Computed values

[r2SCAN] L12 AgCu3 (Pm-3m) (remark: doubtful): average band velocity magnitude at E_F = 8.991 10⁵ m/s
[PBEsol] Ni2Li7 (P-31m): density of states within about 0.2 eV of the Fermi energy = 0.616 states/eV per atom
[PBEsol] Pt3Al5 (Cmmm): heat of formation = -0.75 eV/atom
[TASK] C5H13Cl3N2Zn (P21), under 4 GPa: computed min. direct gap = 7.427 eV
[LDA] Fe2Mn (P-3m1): lowest Γ-point phonon frequency excluding acoustic modes (imaginary reported as negative) = 161.0 1/cm
[LDA] RuNi5 (Amm2) (remark: doubtful: it includes the strain energy of another functional's geometry): heat of formation = 0.10 eV/atom
[PBEsol] Zr2TaSiGe (Pmc21): heat of formation = -0.86 eV/atom
[BEEF-vdW] Mn2Fe2Ni3 (R3m), at 10 GPa: density of states within about 0.2 eV of the Fermi energy = 1.376 states/eV per atom, spin polarisation in the vicinity of the Fermi level = -3.68 %, highest spin moment of any atom = 1.919 μ_B
[PBEsol] RuCo3Si8 (Cmmm), at 12 GPa: density of states within about 0.4 eV of the Fermi energy = 0.378 states/eV per atom
[EAM (force field)] Ni2Fe3 (P-3m1): bulk modulus = 111 GPa; vs measured: Fe0.60Ni0.40 (alloy, Fm-3m): bulk modulus 129 GPa (paramagnetic-state modulus)
[HSE06] MgNa2Cl2Br2 (Cmmm): heat of formation = -1.84 eV/atom
[WC] Pb2Ru2Sr (I4/mmm): density of states within about 0.2 eV of the Fermi energy = 0.630 states/eV per atom